Task: estimate the DFT-r2SCAN result for Zn$_{2}$Pt$_{3}$O$_{8}$ (P4$_{3}$32).
Answer: magnetic moment per atom 0.0 μ_B/atom